Simulation summary

formula; case; theory; N_α − N_β at R = 1.1 Å; N_α − N_β at R = 1.2 Å; N_α − N_β at R = 1.3 Å; N_α − N_β at R = 1.4 Å; N_α − N_β at R = 1.5 Å; N_α − N_β at R = 1.6 Å
La + Pb system (two neutral atoms in free space); lowest electronic state found, spin-unrestricted; scalar-relativistic r2SCAN; 1; 1; 1; 1; 1; 1